First-principles data

BaCaSi4 [C2221]
functional: PET-MAD-S 1.6 (machine-learned potential)
bulk modulus: 57 GPa

ordered SiSe0.5S1.5 [C2]
functional: PBE
bulk modulus: 23 GPa

LaB2O4Br [P-1]
functional: MACE-MPA-0 (machine-learned potential)
bulk modulus: 66 GPa

InGaSeTe [P3m1]
functional: SevenNet-0+D3(BJ) (machine-learned potential)
bulk modulus: 25 GPa

ZnBeSTe [Cm]
functional: PBEsol
bulk modulus: 68 GPa

CuAgCo2 [P4mm]
functional: EAM (force field)
bulk modulus: 135 GPa

Cu2InAlO4 [C2/m]
functional: SevenNet-l3i5 (machine-learned potential)
bulk modulus: 148 GPa

ordered GaSb0.5P0.5 [P-4m2]
functional: PET-MAD-S 1.6 (machine-learned potential)
bulk modulus: 61 GPa

AgP2BiSe6 [P2_1]
functional: PET-OMat-S (machine-learned potential)
bulk modulus: 14 GPa

Cd4SO3 [Pm-3m]
functional: r2SCAN
bulk modulus: 121 GPa

ordered PtGe0.5Si0.5 [Pmn2_1]
functional: SevenNet-0 (machine-learned potential)
bulk modulus: 136 GPa

Ga2NP [Pmn21]
functional: MACE-MPA-0 (machine-learned potential)
bulk modulus: 65 GPa

hcp Mg
functional: r2SCAN
bulk modulus: 40 GPa
experiment: bulk modulus 35.7 GPa

In3AsP2 [Cmc2_1]
functional: GFN1-xTB (tight binding)
bulk modulus: 63 GPa

Si3GeN4O2 [P1]
functional: MACE-MPA-0 (machine-learned potential)
bulk modulus: 112 GPa

Fe3Co2Ni7 [P2/m]
functional: MACE-MPA-0 (machine-learned potential)
bulk modulus: 201 GPa

Pt4Ti4Si3Ge [P-43m]
functional: PBEsol
bulk modulus: 176 GPa

NiPdCoFe3 [Amm2]
functional: EAM (force field)
bulk modulus: 146 GPa

SnZr2Sr2BaO9 [Cmmm]
functional: rigid-ion Morse (force field)
bulk modulus: 171 GPa

NiPtV [Imm2]
functional: SevenNet-0 (machine-learned potential)
bulk modulus: 190 GPa

ordered Mg0.8Zn0.2O [Immm]
functional: SevenNet-l3i5 (machine-learned potential)
bulk modulus: 148 GPa

Al2In4PAs5 [Cm]
functional: SevenNet-l3i5 (machine-learned potential)
bulk modulus: 56 GPa

NaCuZn2H6 [Fm-3m]
functional: RPBE
bulk modulus: 53 GPa

ordered Al0.5Ga0.5Sb [P-4m2]
functional: PBEsol
bulk modulus: 54 GPa

Ni6PtPdCo6Fe2 [I-42m]
functional: EAM (force field)
bulk modulus: 175 GPa

Mg3Pb2SnSe6 [C2/m]
functional: PBE
bulk modulus: 54 GPa

Pt3FeNi4 [I4/mmm]
functional: MACE-MPA-0 (machine-learned potential)
bulk modulus: 224 GPa

Mo [Im-3m]
functional: MACE-MPA-0 (machine-learned potential)
bulk modulus: 307 GPa
experiment: bulk modulus 266 GPa (isothermal, piston-cylinder compression)

AlB3N2P2 [Cm]
functional: PET-OMAD-S+D3(BJ) (machine-learned potential)
bulk modulus: 67 GPa

NiFe4 [I4/mmm]
functional: PET-OMat-S (machine-learned potential)
bulk modulus: 143 GPa
experiment: Fe0.8Ni0.2 (alloy, ε (hcp), P63/mmc): bulk modulus 171.8 GPa (high-pressure phase, extrapolated to zero pressure, diamond-anvil XRD)

Bi3SbSe2Te4 [Pm]
functional: MACE-MPA-0+D3(BJ) (machine-learned potential)
bulk modulus: 36 GPa

SnAuIn3 [Cm]
functional: MACE-MPA-0 (machine-learned potential)
bulk modulus: 38 GPa